Relaxed structures from a DFT study of these cases:
- an O vacancy with added F near the interface of monoclinic HfO2(001) on amorphous SiO2
- an O vacancy near the interface of monoclinic HfO2(001) on amorphous SiO2

They can include metastable forms and reference structures, such as a clean host or a free molecule. Learned potentials proposed many of the starting structures, and made any amorphous part.

A periodic cell (FHf50O177Si39, charge +3), relaxed in r2SCAN:
267
Lattice="11.4649 0 0 0.1224 11.5557 0 0 0 26.6217" pbc="T T T"
O 10.502 1.83 0.112
O 0.529 4.088 0.057
O 2.883 8.638 0.127
O 7.945 8.821 0.12
O 3.471 11.33 0.091
O 1.146 6.753 0.181
O 6.172 4.138 0.277
O 2.801 2.292 0.523
O 9.644 5.299 0.525
O 0.582 9.324 0.489
O 7.457 0.27 0.628
Hf 5.659 11.401 0.707
O 5.407 6.972 0.821
Hf 9.995 9.005 0.997
Hf 3.485 6.781 1.075
Hf 0.792 2.233 1.218
Hf 7.777 4.486 1.242
Hf 9.162 0.779 1.414
Hf 4.723 3.178 1.384
Hf 0.121 5.569 1.587
Hf 2.415 10.111 1.566
Hf 6.822 7.971 1.68
O 1.201 0.315 1.782
O 8.306 2.67 1.79
O 3.625 4.867 1.768
O 5.868 9.719 1.894
O 10.65 7.355 2.014
O 5.488 1.434 2.352
O 10.143 10.678 2.414
O 0.921 3.774 2.546
O 7.757 6.157 2.462
O 3.304 8.366 2.598
O 10.815 1.743 2.733
O 8.612 8.66 2.735
O 6.307 4.015 2.811
O 1.734 6.285 2.77
O 3.881 10.965 2.778
O 3.568 2.841 3.244
O 10.335 5.113 3.227
O 8.155 0.553 3.292
O 1.249 9.732 3.271
O 5.909 7.581 3.509
Hf 0.218 0.001 3.664
Hf 7.148 2.288 3.692
Hf 2.636 4.606 3.7
Hf 9.505 6.97 3.727
Hf 4.858 9.35 3.766
Hf 3.983 1.044 4.047
Hf 1.781 7.933 4.145
Hf 8.679 10.299 4.116
Hf 10.871 3.345 4.157
Hf 6.335 5.676 4.176
O 1.949 0.774 4.416
O 8.862 3.038 4.498
O 4.334 5.404 4.467
O 6.671 10.025 4.479
O 11.242 7.547 4.58
O 5.88 1.309 5.044
O 1.322 3.629 5.096
O 8.234 5.927 5.119
O 10.562 10.547 5.067
O 3.664 8.245 5.177
O 11.152 1.464 5.325
O 6.607 3.776 5.38
O 2.071 6.079 5.394
O 8.967 8.387 5.395
O 4.39 10.719 5.369
O 3.608 2.031 5.92
O 1.38 8.983 5.927
O 10.509 4.387 5.958
O 8.294 11.297 5.954
O 5.975 6.588 6.068
Hf 1.6 1.736 6.28
Hf 8.489 4.059 6.343
Hf 6.298 10.956 6.321
Hf 3.944 6.363 6.369
Hf 10.866 8.634 6.358
Hf 9.919 0.422 6.727
Hf 5.336 2.735 6.72
Hf 0.784 5.079 6.77
Hf 7.71 7.358 6.805
Hf 3.13 9.65 6.761
O 8.989 2.239 7.146
O 4.363 4.514 7.11
O 6.739 9.136 7.141
O 2.161 11.443 7.059
O 11.342 6.879 7.257
O 6.232 1.039 7.683
O 1.655 3.37 7.696
O 10.899 10.281 7.679
O 8.595 5.661 7.773
O 4.031 7.952 7.791
O 0.115 1.302 7.905
O 7.03 3.63 7.98
O 2.459 5.93 8.018
O 4.796 10.509 7.975
O 9.368 8.21 8.081
O 2.008 9.282 8.521
O 8.87 0.092 8.591
O 4.3 2.417 8.567
O 11.162 4.74 8.617
O 6.702 7.062 8.707
Hf 7.911 1.88 8.913
Hf 3.347 4.209 8.934
Hf 1.091 11.102 8.86
Hf 5.688 8.818 8.993
Hf 10.257 6.537 9.079
Hf 4.725 0.576 9.317
Hf 0.137 2.91 9.316
Hf 7.135 5.213 9.411
Hf 2.547 7.54 9.441
Hf 9.398 9.833 9.423
O 2.717 0.219 9.697
O 5.122 4.922 9.79
O 7.405 9.572 9.798
O 9.637 2.442 9.897
O 0.55 7.121 9.985
O 6.624 0.825 10.29
O 2.021 3.152 10.262
O 11.294 10.113 10.283
O 0.427 1.026 10.415
O 9 5.412 10.403
O 4.446 7.74 10.415
O 7.346 3.313 10.527
O 2.852 5.582 10.593
O 5.119 10.212 10.612
O 9.724 7.97 10.798
O 4.336 1.555 11.114
O 2.17 8.827 11.108
O 11.267 3.853 11.244
O 9.043 10.86 11.302
Hf 2.3 1.327 11.426
O 6.762 6.125 11.491
Hf 9.222 3.673 11.593
Hf 4.766 5.894 11.589
Hf 0.186 8.283 11.702
Hf 7.059 10.49 11.678
Hf 10.672 0.171 11.803
Hf 6.155 2.206 11.817
Hf 1.567 4.594 11.967
Hf 3.874 9.384 12.038
O 5.076 3.905 12.414
Hf 8.418 7.041 12.38
O 7.468 8.755 12.436
O 1.539 6.854 12.536
O 2.825 11.106 12.455
O 9.672 1.701 12.83
O 2.593 2.94 12.782
O 0.151 10.119 12.815
O 7.241 0.702 12.913
O 0.826 0.856 12.892
O 7.66 3.115 13.038
O 4.113 7.559 12.989
O 9.405 5.038 13.081
O 5.376 10.604 13.139
O 3.314 5.279 13.217
O 10.537 7.19 13.195
Si 4.018 3.266 13.518
Si 1.492 10.912 13.519
O 4.855 1.742 13.597
O 0.511 4.865 13.608
Si 2.788 6.773 13.595
Si 8.274 1.752 13.687
Si 10.64 5.684 13.946
O 2.22 9.323 13.879
Si 5.03 0.206 14.273
O 8.022 6.894 14.356
F 10.123 10.81 14.93
O 3.928 3.616 15.046
O 2.364 7.132 15.111
O 1.358 11.351 15.112
O 3.838 11.415 15.085
O 8.209 1.752 15.3
Si 1.801 8.648 15.339
O 6.159 0.297 15.401
O 10.508 5.484 15.537
O 0.201 8.727 15.522
Si 8.12 7.442 15.874
O 9.061 8.758 15.885
Si 10.389 9.63 15.967
Si 2.635 11.091 16.092
Si 6.894 1.447 16.267
O 5.997 2.795 16.447
O 6.665 7.819 16.418
Si 4.594 3.623 16.51
O 2.559 9.505 16.476
O 4.745 5.186 16.867
O 8.724 6.433 17.006
Si 10.174 5.724 17.113
O 2.657 0.396 17.403
O 10.603 10.286 17.407
O 3.49 2.944 17.454
O 4.45 7.762 17.619
O 7.191 0.819 17.717
O 11.366 6.677 17.687
Si 5.963 8.358 17.765
O 6.257 9.945 17.804
Si 4.058 6.21 17.931
O 2.461 6.026 17.983
O 10.088 4.474 18.166
Si 2.909 1.713 18.3
Si 7.083 11.055 18.666
Si 1.093 6.38 18.765
O 1.464 2.063 18.892
Si 10.202 10.586 18.952
O 8.583 10.609 19.109
O 6.508 7.773 19.188
O 4.74 5.809 19.344
O 10.812 0.41 19.357
O 4.024 1.391 19.395
O 1.348 7.693 19.648
Si 10.676 4.333 19.71
O 0.612 5.153 19.703
Si 0.354 1.531 19.943
O 10.812 9.414 19.887
O 6.129 11.313 19.952
Si 5.992 6.523 20.074
O 10.9 2.823 20.22
O 7.229 5.52 20.284
Si 0.767 8.921 20.491
O 1.882 10.106 20.458
Si 4.857 0.712 20.585
O 9.685 4.969 20.82
O 1.175 0.964 21.242
O 5.723 1.831 21.349
O 3.719 0.001 21.533
Si 8.228 5.069 21.472
O 5.412 6.914 21.55
Si 2.241 11.227 21.583
O 5.127 4.268 21.995
O 0.552 8.494 22.048
O 7.666 3.64 22.057
Si 6.164 3.052 22.278
Si 4.987 5.765 22.602
O 8.235 6.208 22.658
O 1.772 10.6 23.034
O 3.512 5.913 23.197
Si 0.792 9.334 23.4
O 6.011 2.474 23.805
O 5.967 5.836 23.895
Si 7.37 6.597 23.977
O 10.833 9.798 24.007
O 10.134 0.686 24.338
O 7.093 8.161 24.269
O 11.208 2.984 24.421
O 1.706 4.637 24.371
O 8.305 10.381 24.499
O 3.537 1.445 24.593
Si 3.196 5.166 24.595
O 1.391 8.394 24.579
O 10.72 5.514 24.755
Si 9.828 10.749 24.801
Si 4.822 2.442 24.868
O 4.149 3.906 24.976
Si 0.316 4.35 25.062
Si 11.091 1.607 25.204
O 8.141 6.023 25.298
Si 7.289 9.397 25.295
O 1.133 1.081 25.681
O 5.978 10.215 25.74
O 3.347 6.176 25.817
Si 9.678 6.208 25.765
Si 2.766 1.097 25.974
O 10.131 7.721 26.014
Si 1.399 8.238 26.17
O 5.255 1.843 26.346
O 9.946 10.765 26.442

A periodic cell (FHf50O177Si39, net moment 1 μB), relaxed in r2SCAN:
267
Lattice="11.4649 0 0 0.1224 11.5557 0 0 0 26.6217" pbc="T T T"
O 10.485 1.844 0.119
O 0.52 4.086 0.065
O 2.883 8.639 0.114
O 7.935 8.836 0.119
O 3.446 11.325 0.094
O 1.159 6.738 0.209
O 6.166 4.161 0.296
O 2.785 2.302 0.511
O 9.64 5.319 0.526
O 0.592 9.32 0.523
O 7.461 0.255 0.635
Hf 5.687 11.414 0.683
O 5.446 7.012 0.8
Hf 3.533 6.78 0.997
Hf 9.997 9.027 0.989
Hf 0.782 2.242 1.23
Hf 7.763 4.502 1.248
Hf 9.128 0.797 1.42
Hf 4.736 3.194 1.371
Hf 0.131 5.594 1.591
Hf 2.413 10.109 1.565
Hf 6.823 8 1.693
O 1.196 0.325 1.783
O 8.313 2.698 1.815
O 3.618 4.886 1.758
O 5.854 9.743 1.895
O 10.633 7.367 2.011
O 5.482 1.458 2.353
O 10.137 10.701 2.415
O 0.919 3.786 2.548
O 7.756 6.178 2.471
O 3.3 8.373 2.591
O 10.819 1.761 2.745
O 8.618 8.686 2.742
O 6.3 4.037 2.819
O 1.703 6.291 2.804
O 3.861 10.98 2.795
O 3.559 2.86 3.24
O 10.338 5.133 3.244
O 8.154 0.575 3.31
O 1.249 9.749 3.28
O 5.91 7.605 3.523
Hf 0.214 0.015 3.665
Hf 7.147 2.314 3.693
Hf 2.635 4.627 3.697
Hf 9.501 6.987 3.728
Hf 4.849 9.369 3.765
Hf 3.982 1.066 4.042
Hf 1.783 7.948 4.14
Hf 8.676 10.316 4.122
Hf 10.867 3.365 4.162
Hf 6.333 5.7 4.179
O 1.943 0.798 4.415
O 8.86 3.062 4.504
O 4.331 5.425 4.464
O 6.665 10.055 4.472
O 11.237 7.573 4.576
O 5.88 1.325 5.045
O 1.321 3.65 5.096
O 8.233 5.943 5.125
O 10.56 10.566 5.069
O 3.662 8.261 5.177
O 11.147 1.48 5.332
O 6.602 3.792 5.375
O 2.072 6.1 5.403
O 8.963 8.405 5.397
O 4.384 10.736 5.372
O 3.607 2.042 5.92
O 1.377 8.996 5.926
O 10.509 4.385 5.979
O 8.293 11.287 5.976
O 5.973 6.595 6.073
Hf 1.598 1.752 6.281
Hf 6.29 10.973 6.323
Hf 8.482 4.058 6.353
Hf 3.942 6.375 6.374
Hf 10.863 8.651 6.356
Hf 9.909 0.447 6.741
Hf 5.34 2.75 6.726
Hf 0.782 5.103 6.774
Hf 7.708 7.37 6.809
Hf 3.124 9.662 6.764
O 8.949 2.228 7.123
O 4.35 4.523 7.098
O 6.728 9.147 7.126
O 2.158 11.458 7.057
O 11.333 6.898 7.246
O 6.225 1.048 7.683
O 1.657 3.388 7.694
O 10.896 10.291 7.684
O 8.603 5.67 7.774
O 4.03 7.967 7.788
O 0.12 1.317 7.904
O 7.018 3.646 7.965
O 2.46 5.95 8.017
O 4.791 10.52 7.976
O 9.363 8.223 8.081
O 2.006 9.297 8.516
O 8.903 0.123 8.631
O 4.297 2.436 8.568
O 11.205 4.788 8.63
O 6.702 7.087 8.694
Hf 3.344 4.228 8.939
Hf 1.082 11.114 8.862
Hf 7.898 1.892 8.959
Hf 5.69 8.831 8.989
Hf 10.247 6.548 9.092
Hf 4.728 0.594 9.32
Hf 0.157 2.94 9.315
Hf 7.148 5.229 9.408
Hf 2.545 7.557 9.445
Hf 9.405 9.84 9.431
O 2.708 0.218 9.701
O 9.642 2.606 9.753
O 5.101 4.98 9.756
O 7.412 9.581 9.782
O 0.552 7.147 9.976
O 6.608 0.779 10.273
O 2.055 3.143 10.271
O 11.304 10.126 10.29
O 0.4 1.044 10.419
O 8.997 5.457 10.418
O 4.441 7.75 10.411
O 7.245 3.418 10.493
O 2.829 5.585 10.595
O 5.123 10.203 10.612
O 9.741 7.984 10.802
O 4.35 1.534 11.124
O 2.171 8.842 11.108
O 11.278 3.817 11.245
O 9.054 10.841 11.315
Hf 2.315 1.324 11.42
O 6.743 6.137 11.491
Hf 9.177 3.591 11.558
Hf 4.759 5.878 11.576
Hf 0.199 8.259 11.71
Hf 7.071 10.455 11.685
Hf 10.676 0.155 11.815
Hf 6.237 2.183 11.803
Hf 1.551 4.572 11.995
Hf 3.875 9.367 12.013
O 5.098 3.89 12.393
Hf 8.427 6.998 12.375
O 7.493 8.733 12.43
O 1.528 6.834 12.536
O 2.844 11.1 12.469
O 2.614 2.912 12.8
O 0.154 10.105 12.832
O 0.841 0.841 12.893
O 9.705 1.664 12.89
O 7.266 0.634 12.962
O 9.391 4.99 13.045
O 4.107 7.553 12.982
O 7.639 3.089 13.113
O 3.32 5.271 13.21
O 10.538 7.143 13.195
O 5.383 10.561 13.153
Si 4.062 3.223 13.486
Si 1.505 10.902 13.512
O 4.891 1.711 13.6
O 0.501 4.793 13.634
Si 2.779 6.759 13.57
Si 8.285 1.715 13.698
Si 10.622 5.611 13.916
O 2.217 9.311 13.884
Si 5.055 0.179 14.261
O 8.031 6.844 14.355
O 3.991 3.611 15.014
F 10.143 10.802 14.971
O 2.374 7.112 15.102
O 1.375 11.337 15.116
O 3.861 11.408 15.096
O 8.225 1.708 15.326
Si 1.806 8.622 15.328
O 6.159 0.258 15.425
O 10.47 5.435 15.525
O 0.209 8.701 15.543
Si 8.125 7.405 15.845
O 9.055 8.738 15.876
Si 10.388 9.593 15.974
Si 2.655 11.059 16.081
Si 6.907 1.408 16.269
O 6.668 7.783 16.409
O 6.008 2.753 16.482
Si 4.607 3.585 16.488
O 2.572 9.474 16.47
O 4.747 5.14 16.886
O 8.729 6.436 17.025
Si 10.162 5.701 17.089
O 2.67 0.336 17.42
O 3.473 2.895 17.4
O 10.597 10.227 17.43
O 4.461 7.723 17.629
O 7.205 0.781 17.728
O 11.371 6.636 17.672
Si 5.98 8.313 17.756
O 6.268 9.902 17.814
Si 4.063 6.172 17.937
O 2.466 5.999 17.998
O 10.078 4.455 18.163
Si 2.911 1.678 18.276
Si 7.083 11.02 18.668
Si 1.085 6.355 18.757
O 1.463 2.029 18.869
Si 10.198 10.55 18.965
O 8.58 10.576 19.136
O 6.523 7.727 19.182
O 10.805 0.383 19.352
O 4.025 1.399 19.386
O 4.742 5.773 19.351
O 1.331 7.668 19.648
Si 10.668 4.312 19.7
O 0.606 5.13 19.702
Si 0.355 1.503 19.927
O 10.809 9.396 19.923
O 6.115 11.289 19.943
Si 6 6.484 20.074
O 10.903 2.798 20.201
O 7.233 5.474 20.283
Si 0.769 8.893 20.51
O 1.887 10.077 20.458
Si 4.857 0.705 20.573
O 9.684 4.934 20.825
O 1.176 0.939 21.225
O 5.738 1.821 21.322
Si 8.227 5.045 21.485
O 5.422 6.891 21.542
O 3.84 11.547 21.515
Si 2.241 11.204 21.583
O 5.147 4.25 21.984
O 7.673 3.614 22.076
O 0.572 8.469 22.065
Si 6.165 3.026 22.287
Si 4.992 5.744 22.603
O 8.232 6.204 22.643
O 1.78 10.578 23.028
O 3.509 5.879 23.162
Si 0.781 9.325 23.421
O 5.99 2.416 23.789
O 5.982 5.829 23.881
Si 7.377 6.606 23.979
O 10.816 9.828 23.962
O 10.117 0.702 24.34
O 7.099 8.168 24.258
O 11.206 2.992 24.429
O 1.714 4.636 24.381
O 8.3 10.388 24.5
O 3.5 1.423 24.579
Si 3.212 5.165 24.595
O 1.356 8.393 24.608
O 10.73 5.523 24.76
Si 9.822 10.758 24.812
Si 4.795 2.409 24.862
O 4.159 3.883 24.918
Si 0.324 4.357 25.076
Si 11.076 1.616 25.218
O 8.161 6.027 25.277
Si 7.277 9.408 25.3
O 1.114 1.075 25.68
O 5.951 10.208 25.716
O 3.44 6.186 25.766
Si 9.692 6.232 25.772
Si 2.75 1.093 25.98
O 10.138 7.745 26.004
Si 1.384 8.22 26.209
O 5.229 1.825 26.333
O 9.981 10.768 26.431

A periodic cell (FHf50O177Si39, net moment 1 μB), relaxed in r2SCAN:
267
Lattice="11.4649 0 0 0.1224 11.5557 0 0 0 26.6217" pbc="T T T"
O 10.498 1.821 0.114
O 0.511 4.073 0.067
O 2.883 8.635 0.092
O 7.936 8.81 0.097
O 3.45 11.318 0.08
O 1.17 6.727 0.214
O 6.186 4.16 0.306
O 2.787 2.295 0.506
O 9.634 5.319 0.501
O 0.594 9.31 0.511
O 7.463 0.242 0.627
Hf 5.689 11.397 0.681
O 5.457 7.011 0.762
Hf 3.547 6.78 0.973
Hf 9.999 9.015 0.974
Hf 0.788 2.236 1.226
Hf 7.784 4.49 1.254
Hf 9.132 0.782 1.408
Hf 4.747 3.192 1.381
Hf 2.416 10.1 1.546
Hf 0.134 5.584 1.586
Hf 6.83 7.983 1.677
O 1.2 0.314 1.77
O 8.328 2.685 1.816
O 3.631 4.894 1.757
O 5.869 9.728 1.889
O 10.638 7.356 2.002
O 5.489 1.45 2.363
O 10.144 10.69 2.403
O 0.926 3.778 2.547
O 7.76 6.17 2.47
O 3.304 8.361 2.571
O 10.829 1.751 2.744
O 8.622 8.675 2.723
O 6.311 4.024 2.829
O 1.696 6.277 2.815
O 3.873 10.973 2.77
O 3.56 2.858 3.225
O 10.327 5.118 3.225
O 8.155 0.562 3.29
O 1.262 9.742 3.272
O 5.9 7.587 3.5
Hf 0.232 0.01 3.655
Hf 7.164 2.302 3.693
Hf 2.641 4.623 3.697
Hf 9.508 6.981 3.715
Hf 4.856 9.361 3.748
Hf 3.994 1.062 4.024
Hf 1.791 7.94 4.132
Hf 8.687 10.307 4.101
Hf 10.877 3.361 4.158
Hf 6.336 5.696 4.179
O 1.956 0.799 4.402
O 8.873 3.047 4.513
O 4.339 5.401 4.48
O 6.673 10.037 4.462
O 11.245 7.564 4.566
O 5.886 1.326 5.037
O 10.569 10.562 5.05
O 1.329 3.65 5.099
O 8.241 5.942 5.122
O 3.669 8.261 5.162
O 11.169 1.482 5.333
O 4.394 10.74 5.346
O 6.623 3.797 5.391
O 2.083 6.095 5.418
O 8.97 8.401 5.377
O 3.617 2.065 5.898
O 1.385 8.987 5.919
O 8.302 11.317 5.929
O 10.52 4.402 5.961
O 5.979 6.611 6.058
Hf 1.613 1.756 6.281
Hf 10.874 8.638 6.346
Hf 6.302 10.977 6.299
Hf 8.501 4.075 6.354
Hf 3.948 6.379 6.382
Hf 9.927 0.433 6.711
Hf 5.338 2.764 6.715
Hf 3.131 9.67 6.744
Hf 0.795 5.085 6.788
Hf 7.723 7.363 6.796
O 2.162 11.463 7.034
O 9.002 2.258 7.139
O 4.396 4.555 7.14
O 6.75 9.147 7.114
O 11.344 6.88 7.242
O 10.909 10.297 7.65
O 6.241 1.069 7.661
O 1.676 3.377 7.704
O 8.602 5.675 7.776
O 4.034 7.979 7.772
O 0.126 1.314 7.933
O 4.811 10.541 7.933
O 7.045 3.648 8
O 2.474 5.944 8.046
O 9.378 8.216 8.041
O 8.851 0.1 8.524
O 4.301 2.451 8.53
O 2.03 9.318 8.504
O 11.18 4.737 8.629
O 6.69 7.056 8.69
Hf 7.944 1.897 8.912
Hf 1.117 11.136 8.871
Hf 3.36 4.236 8.974
Hf 5.697 8.833 8.954
Hf 10.265 6.548 9.082
Hf 4.75 0.623 9.287
Hf 0.188 2.916 9.361
Hf 7.132 5.23 9.44
Hf 9.411 9.853 9.368
Hf 2.524 7.586 9.464
O 2.75 0.269 9.652
O 7.429 9.539 9.757
O 9.668 2.453 9.888
O 5.127 4.912 9.876
O 0.558 7.144 9.934
O 11.291 10.144 10.218
O 6.635 0.862 10.262
O 2.053 3.203 10.285
O 8.997 5.406 10.408
O 4.458 7.762 10.4
O 0.491 1.016 10.494
O 7.367 3.325 10.538
O 5.178 10.26 10.52
O 2.864 5.631 10.638
O 9.723 7.954 10.744
O 4.37 1.687 11.049
O 2.141 8.909 11.103
O 9.011 10.996 11.141
O 11.292 3.884 11.263
Hf 2.36 1.263 11.485
O 6.745 6.162 11.531
Hf 9.255 3.671 11.595
Hf 4.739 5.954 11.645
Hf 7.107 10.489 11.621
Hf 0.135 8.327 11.714
Hf 10.665 0.052 11.824
Hf 6.173 2.232 11.801
Hf 3.88 9.516 11.91
Hf 1.593 4.624 12.023
Hf 8.427 7.056 12.429
O 7.617 8.814 12.437
O 3.147 11.234 12.351
O 5.056 3.887 12.53
O 1.481 6.94 12.548
O 2.586 2.939 12.819
O 11.079 9.938 12.752
O 7.252 0.717 12.887
O 9.695 1.675 12.853
O 0.844 0.775 13.01
O 7.669 3.118 13.04
O 4.032 7.759 13.011
O 9.42 4.982 13.098
O 5.524 10.519 13.094
O 10.495 7.148 13.211
O 3.306 5.446 13.273
O 4.792 1.603 13.614
Si 4.027 3.112 13.554
Si 2.726 6.938 13.581
Si 8.286 1.75 13.671
O 0.534 4.844 13.653
Si 10.649 5.647 13.942
Si 5.067 0.053 14.244
O 1.753 9.878 14.155
Si 0.982 11.378 14.326
O 7.994 6.862 14.389
F 9.647 10.654 15.044
O 3.868 3.519 15.066
O 2.27 7.461 15.05
O 4.026 10.961 15.129
O 8.202 1.784 15.296
O 6.184 0.299 15.37
Si 1.584 8.884 15.44
O 10.502 5.473 15.544
O 1.667 0.524 15.587
O 11.468 8.754 15.724
Si 8.021 7.269 15.932
Si 10.136 9.584 16.113
Si 6.887 1.447 16.24
O 8.917 8.584 16.223
Si 2.931 11.148 16.286
O 5.965 2.783 16.469
Si 4.554 3.611 16.513
O 6.543 7.619 16.451
O 2.33 9.672 16.655
O 4.658 5.197 16.8
O 8.602 6.183 17.018
Si 10.121 5.641 17.104
O 3.488 2.975 17.539
O 10.398 10.387 17.475
O 3.415 0.32 17.579
O 7.185 0.784 17.686
O 11.246 6.654 17.728
O 4.375 7.772 17.674
Si 5.926 8.287 17.773
O 6.301 9.858 17.772
O 2.392 6.044 17.945
Si 3.994 6.2 17.901
O 10.141 4.369 18.144
Si 3.065 1.683 18.394
Si 7.016 11.037 18.638
O 1.491 1.68 18.739
Si 1.029 6.399 18.742
Si 10.086 10.591 19.046
O 6.477 7.697 19.193
O 4.708 5.729 19.281
O 8.471 10.631 19.253
O 10.72 0.383 19.502
O 1.296 7.715 19.614
O 3.984 1.704 19.706
Si 10.719 4.29 19.686
O 0.613 5.174 19.713
O 5.95 11.329 19.819
Si 0.405 1.433 19.922
O 10.737 9.387 19.916
Si 5.964 6.416 20.037
O 11.079 2.807 20.172
O 7.205 5.408 20.246
Si 0.712 8.913 20.498
O 1.826 10.1 20.458
Si 4.844 0.736 20.663
O 9.677 4.871 20.779
O 1.224 0.953 21.253
Si 8.225 5.015 21.445
O 5.862 1.666 21.49
O 5.382 6.796 21.507
O 3.844 11.483 21.546
Si 2.239 11.185 21.604
O 5.167 4.147 21.993
O 0.537 8.464 22.049
O 7.709 3.594 22.088
Si 6.228 2.97 22.349
Si 4.995 5.655 22.584
O 8.225 6.205 22.575
O 1.769 10.549 23.04
O 3.515 5.792 23.147
Si 0.762 9.3 23.416
O 6.001 5.79 23.846
O 6.067 2.445 23.884
Si 7.384 6.595 23.927
O 10.802 9.806 23.96
O 7.086 8.152 24.229
O 10.118 0.685 24.332
O 11.184 2.984 24.429
O 1.733 4.574 24.4
O 8.29 10.375 24.489
O 3.542 1.426 24.585
Si 3.22 5.133 24.603
O 1.339 8.359 24.595
O 10.764 5.526 24.75
Si 9.812 10.745 24.804
Si 4.83 2.41 24.903
O 4.183 3.877 24.975
Si 0.327 4.338 25.075
Si 11.08 1.6 25.208
O 8.19 6.022 25.212
Si 7.269 9.386 25.282
O 1.127 1.072 25.652
O 3.433 6.196 25.739
Si 9.703 6.228 25.745
O 5.948 10.189 25.714
Si 2.759 1.09 25.97
O 10.152 7.738 25.992
Si 1.382 8.205 26.198
O 5.242 1.815 26.372
O 9.973 10.755 26.423
